Within r²SCAN+rVV10, a neutral Cd vacancy in Cd3ZnSe4 [P-43m] (Cd-rich) is found to have a change in total magnetization of 0.0 Bohr magnetons. A neutral Ge monovacancy in Hf3Ni4Ge4 [Immm] (site 4h at 0 0.2 0.5, Ge-rich) was studied in r2SCAN meta-GGA (remark: ends as Ni on Ge's site, 4.5 Å from a vacancy of Ni), where its change in total magnetization equals 0.0 Bohr magnetons.